Computed values

r²SCAN gives BC17Ca3 [Amm2] a crystal density of 2.52 g/cc, a decomposition energy ΔE_d (compound minus competing phases) of 38 meV per atom, an atomization energy per atom of 6.86 eV per atom and a DOS at the Fermi level of 0.22 per eV per atom.
PBEsol predicts that C3Cd2Ti5 [R-3m] has a crystal density of 6.10 g/cc, a decomposition energy ΔE_d (compound minus competing phases) of 7 meV per atom and a DOS at the Fermi level of 0.44 per eV per atom.
r²SCAN predicts that LaPt2Sr4 [P-1] (ISPIN = 1) has a crystal density of 5.78 g/cc, an atomization energy per atom of 3.89 eV per atom and a DOS at the Fermi level of 0.818 per eV per atom.
SCAN predicts that CaLi2MgP2 [P3m1] has a crystal density of 2.17 g/cc.
r²SCAN+rVV10 gives SrSnSe2 [R-3m] a crystal density of 5.20 g/cc, a decomposition energy ΔE_d (compound minus competing phases) of 75 meV per atom and an atomization energy per atom of 4.06 eV per atom.
r²SCAN gives GeO5Sc2 [C2/c] a crystal density of 3.97 g/cc, a decomposition energy ΔE_d (compound minus competing phases) of -7 meV per atom and an atomization energy per atom of 6.39 eV per atom.
r²SCAN gives Mg2Si [Fm-3m] a crystal density of 2.00 g/cc, a decomposition energy ΔE_d (compound minus competing phases) of -85 meV per atom and an atomization energy per atom of 2.90 eV per atom. When it is measured, the density is 1.99 g/cm³ (antifluorite).
r²SCAN+rVV10 gives Bi2Mo3Te3 [C2/m] a crystal density of 7.87 g/cc.
r²SCAN predicts that La4O4SSe2 [Amm2] has a crystal density of 5.90 g/cc, a decomposition energy ΔE_d (compound minus competing phases) of 2 meV per atom and an atomization energy per atom of 6.33 eV per atom.
r²SCAN predicts that Nb12ScZr2 [I4/mmm] has a crystal density of 7.74 g/cc, a decomposition energy ΔE_d (compound minus competing phases) of 34 meV per atom, an atomization energy per atom of 6.14 eV per atom and a DOS at the Fermi level of 1.41 per eV per atom.
r²SCAN predicts that Zr3AlC3 [P63/mmc] has a crystal density of 5.66 g/cc, a decomposition energy ΔE_d (compound minus competing phases) of 125 meV per atom, an atomization energy per atom of 6.98 eV per atom and a DOS at the Fermi level of 0.26 per eV per atom.
r²SCAN gives Sn2Ta [P6222] a crystal density of 11.27 g/cc, a decomposition energy ΔE_d (compound minus competing phases) of 169 meV per atom, an atomization energy per atom of 4.69 eV per atom and a DOS at the Fermi level of 0.57 per eV per atom.
r²SCAN gives SrGa2TiN4 [P3121] a crystal density of 5.22 g/cc, a decomposition energy ΔE_d (compound minus competing phases) of 151 meV per atom and an atomization energy per atom of 4.89 eV per atom.
r²SCAN gives LiLa2VO6 [C2] a crystal density of 5.10 g/cc, a decomposition energy ΔE_d (compound minus competing phases) of 39 meV per atom and an atomization energy per atom of 6.33 eV per atom.
r²SCAN+rVV10 gives Cu2SiTe3 [Cmc21] a crystal density of 5.81 g/cc, a decomposition energy ΔE_d (compound minus competing phases) of 29 meV per atom and an atomization energy per atom of 3.51 eV per atom. Experiment gives Cu2SiTe3 (cubic) a density of 5.47 g/cm³ (possibly tetragonal).
r²SCAN gives orthorhombic perovskite O3SrTc [Pnma] a crystal density of 6.27 g/cc, a decomposition energy ΔE_d (compound minus competing phases) of -61 meV per atom and an atomization energy per atom of 5.74 eV per atom.